- AuRhBa2Ge in P4/nmm: r2SCAN meta-GGA formation energy from the elements -0.7 eV atom⁻¹
- Al2YLa in Fm-3m: r2SCAN meta-GGA formation energy from the elements -0.4 eV atom⁻¹
- BeGaF5 in C2/c: r2SCAN meta-GGA formation energy from the elements -3.1 eV atom⁻¹
- WMoCr in I4mm: r2SCAN meta-GGA formation energy from the elements 0.2 eV atom⁻¹